[r2SCAN molecular dynamics] bare p(2×2) buckled-dimer (100) surface of silicon modified by adding 1.7 hydrogen atoms per square nanometer, recoil ejection of SiH from the surface, single trajectory, recoil energy 9.505 eV, whole SiH group kicked along the outward surface normal, 3 Si–Si bonds to the surface, group's Si atom 1.38 Å below the topmost atom, 1.18 nm² cell, 0 K: force pulling the SiH back (at 74.69 fs) = 0.46 eV/Å, force pulling the SiH back (at 94.27 fs) = 0.12 eV/Å, force pulling the SiH back (at 114.07 fs) = 0.03 eV/Å, force pulling the SiH back (at 131.67 fs) = 0.03 eV/Å